Calculated properties

At the DFT (LDA) level, CdCs$_2$Se$_2$O$_6$ in R-3m (-1.5% biaxial strain in the (10-10) plane) shows an electron effective mass m* of 0.62 m_0.